1. Ge, point defect Zn_Ge, q = -2: DFT-PBEsol d_Zn–Ge (4 nearest Ge) 2.38 angstrom